- hydroxylated monoclinic HfO2(001), with 7.6 bridging OH per nm², surface Hf atom (bonded to 6 O, and to O of the adsorbate; 1.1 Å below the adsorbate-free surface's top heavy atom) beside intact adsorbed MeOH, coverage 0.95 per nm²: r2SCAN ΔSCF on r2SCAN+rVV10 geometries (remark: its lab check passed, but had no case like this; its calibration, in a metal, may not carry over; less sure for a transition metal in a compound) E_B(Hf 4f7/2) (adsorbate-free surface E_vac = 0, calibrated to one experimental line) 21.45 eV